PtCuGaZn (space group F-43m) was studied in HSE, where its heat of formation equals -0.5 eV per atom. C2H6Mg (space group P21/c) (on the lattice of C2H6Zn) was studied in AM05, where its hole conductivity effective mass (directional harmonic mean) equals 1.850 m_0. When unstrained MgSiO3 (enstatite, Pbca) is measured, the band gap is 8.8 eV (300 K, normal-incidence specular reflectance). Within LDA, MgSiO3 post-perovskite (space group Cmcm) (-3% biaxial (001) strain at constant perpendicular cell length) is found to have a computed Eg of 5.9 eV. Within BLYP, TiFe3Cd2 (space group P4/mmm) (cell parameters taken from TiFe3Al2) is found to have a net spin moment of 0.6 μ_B/atom.